DFT results

* tetragonal HgZnSe2 in I-42d, at 4.5 GPa: Stillinger-Weber (force field) lowest optical phonon frequency at Γ (imaginary shown as negative) 72.61 1/cm